WCu3 [Fm-3m, No. 225], -1.2% equibiaxial strain in (001) / DFT-PBEsol (remark: doubtful: the average over energy may be far from the value at the Fermi level itself, and can even change the other way) / density of states within about 0.2 eV of the Fermi level 0.590 states/eV per atom